| compound | space group | system | theory | result |
|---|---|---|---|---|
| ordered Ba₀.₅Sr₀.₅HfO₃ | P4/mmm, #123 | -0.8% (001) biaxial strain | PBE | electron effective mass m* 0.48 m0 |
| Na$_{3}$Cl$_{2}$I | P$\bar{3}$m1 | (0001) biaxial strain, ε = +2.4% | PBE | V/N 27.4 Å^3/atom |
| ScAlO$_{3}$ | R32 | R32 chemical order, 88% hetero-pairs | MACE-MPA-0 (machine-learned potential) | formation energy per atom -3.34 eV atom⁻¹ |
| Li$_{2}$NbSe$_{2}$ | P$\bar{4}$m2 | (001) biaxial strain, ε = +0.8% | PBEsol | N(E) within ~0.2 eV of E$_{F}$ 0.742 states/eV per atom; strain energy 0.360 meV per atom; ⟨σ$_{∥}$⟩ (tension positive) 0.431 GPa |